Calculated properties

compound, symmetry, case, method, remark, substitutional energy [eV]
h-gallium telluride, -, "Te-site Rh (Rh_Te), 1 out of 16", PET-OMat-S (machine-learned potential), doubtful: it includes the strain energy of another functional's geometry, 2.25
Ca3Pt2In3, "P31m, No. 157", "Pt-site Pd (Pd_Pt), 1 out of 6", PBEsol, -, 0.30
BaNiCu2, R-3m, "Fe substituting for Cu, 1 in 16", r2SCAN+rVV10, doubtful: it includes the strain energy of another functional's geometry, 0.52
delafossite PdCoO2, -, "Pd-site Rh (Rh_Pd), 1 out of 7", r2SCAN, -, 0.20
SrRhZnIn, "R3m, No. 160", "Rh-site Ir (Ir_Rh), 1 out of 8", PBEsol, -, 0.33
zincblende gallium nitride, -, "Ga-site Ag (Ag_Ga), 1 out of 16", PET-OMat-S+D3(BJ) (machine-learned potential), -, 5.64
Ag2Ga2S3Te, C2, "Pb substituting for Ga, 1 in 8", r2SCAN, -, 1.68
Be2SnGeP4, "I-4, No. 82", "Ge-site Pb (Pb_Ge), 1 out of 4", HSE06, -, 1.17
wolframite-type nickel molybdate, "P2/c, No. 13", "Ni-site Ga (Ga_Ni), 1 out of 4", HSE06, not the ground state; doubtful: it includes the strain energy of another functional's geometry, -0.13
Ga3AlBAs5, "Imm2, No. 44", "Al-site Pb (Pb_Al), 1 out of 5", r2SCAN, -, 2.55
Ta2VN3, "P-6m2, No. 187", "N-site O (O_N) (next to 6 Ta), 1 out of 12", r2SCAN, -, -0.86
L12 Ag3In, -, "In-site Ti (Ti_In), 1 out of 8", LDA, doubtful: it includes the strain energy of another functional's geometry, 0.54
Sc6Si2C, "Fm-3m, No. 225", "Sc-site W (W_Sc), 1 out of 24", TM, doubtful: it includes the strain energy of another functional's geometry, 1.59
Ti8CN4, "P-4m2, No. 115", "Ti-site Sn (Sn_Ti) (site 1 of 4), 1 out of 16", r2SCAN, -, 5.35
BaPt4Si4, "I4/m, No. 87", "Ba-site Cs (Cs_Ba), 1 out of 4", PET-MAD-S 1.6 (machine-learned potential), -, 2.30
Ga3AlN2P2, "Amm2, No. 38", "Al-site Hg (Hg_Al), 1 out of 4", HSE06, doubtful: it includes the strain energy of another functional's geometry, 3.56
Mg2FeCo3, "R-3m, No. 166", "Co-site Ga (Ga_Co), 1 out of 12", LDA, doubtful: it includes the strain energy of another functional's geometry, -0.78
A15 V3Pd, -, "vanadium-site Nb (Nb_V), 1 out of 24", r2SCAN, -, 0.20
HfZr3N2, "Cmmm, No. 65", "Hf-site Nb (Nb_Hf), 1 out of 4", r2SCAN+SOC, -, 0.57
Ti3VC2N2, "P4/mmm, No. 123", "vanadium-site Sn (Sn_V), 1 out of 4", r2SCAN, -, 5.47
Ag2HgSnSe4, Pmn21, "Mo substituting for Ag, 1 in 8", r2SCAN, doubtful, 1.52
TaWV2S8, "Pmm2, No. 25", "vanadium-site Al (Al_V) (site 1 of 2), 1 out of 4", LDA, doubtful: it includes the strain energy of another functional's geometry, 2.02
NbTi5C6, "P-3m1, No. 164", "Ti-site Mg (Mg_Ti) (site 1 of 3), 1 out of 20", r2SCAN+D3(BJ), doubtful: it includes the strain energy of another functional's geometry, 4.41
Ta2CrB2, "P4/mbm, No. 127", "Cr-site Ti (Ti_Cr), 1 out of 6", SevenNet-l3i5 (machine-learned potential), -, 0.02
Ni, Fm-3m, "Re substituting for Ni, 1 in 27", HSE06, doubtful: it includes the strain energy of another functional's geometry, -0.79
Bi4Sb2Se4Te5, P1, "P substituting for Sb (next to 4 Se and 2 Te), 1 in 4", HSE06+D3(BJ), -, 0.89
PtTe, "R-3m, No. 166", "Pt-site Ge (Ge_Pt), 1 out of 14", r2SCAN, doubtful: it includes the strain energy of another functional's geometry, 1.28
Hf5Pd3, "P4/mmm, No. 123", "Pd-site Ni (Ni_Pd) (site 1 of 2), 1 out of 12", SevenNet-0 (machine-learned potential), -, 0.64
alpha-Sn, Fd-3m, "Hf substituting for Sn, 1 in 32", r2SCAN, -, 1.88
argutite (germanium dioxide), -, "Ge-site Rh (Rh_Ge), 1 out of 16", r2SCAN, -, 3.09
NiIn2Te4, "I-4, No. 82", "Ni-site Pt (Pt_Ni), 1 out of 5", AM05, doubtful: it includes the strain energy of another functional's geometry, 0.04
Sn2Ge2SeTe3, "R3m, No. 160", "Ge-site Li (Li_Ge) (next to 3 Se and 3 Te), 1 out of 8", mBEEF, doubtful: it includes the strain energy of another functional's geometry, -1.87